First-principles data

crystal & symmetry & system & theory & remark & result \\
\hline
CsCdP₃O₆ & R3, #146 & - & DFT (PBEsol) & - & calculated bandgap 3.15 eV \\
SrBiFeSnO₆ & R3, #146 & - & LDA+U & not the ground state & largest local spin magnetic moment μ_spin 4.101 Bohr magnetons \\
Mn₂PdAuSb₂ & P4̄m2, #115 & - & PBEsol+DMFT & - & max. long-lived d moment (PM state) 4.010 Bohr magnetons; highest instantaneous on-site magnetic moment of the d electrons 4.085 Bohr magnetons \\
Na₃PSe₄ & Pmn2₁, #31 & - & HSE06 hybrid DFT & - & calculated bandgap 2.95 eV \\
Au3Ag4Cu2Bi3 & P3m1 & - & HSE06 hybrid DFT & - & atomic volume 20.8 Å^3/atom \\
CaNi2GeSi & P4/nmm & - & HISS & without LO-TO splitting & highest Γ-point phonon frequency 344 cm^-1 \\
KCrTeO₆ & P312, #149 & at 5 GPa & PBEsol+DMFT & - & max. long-lived d moment (PM state) 0.998 Bohr magnetons; highest instantaneous on-site magnetic moment of the d electrons 1.833 Bohr magnetons; quasiparticle mass enhancement 1/Z 3.111 \\
WCrCo6 & Pmm2 & - & DFT (PBEsol) & doubtful & atomic volume 10.7 Å^3/atom \\